Calculated properties

| Compound | Case | Functional | Remark | Mean I-Ru ICOHP (added I bonded to 3 Ru) [eV] | Mean I-Ru bond order ICOBI (added I bonded to 3 Ru) |
|---|---|---|---|---|---|
| initially clean Ru(10-10) after adsorption of 6.5 I atoms per nm² | 0.92 nm² cell | r²SCAN+rVV10 | from a provisional projection; its electronic state is in doubt; r2SCAN+rVV10's magnetism here may be an artefact | -1.71 | 0.30 |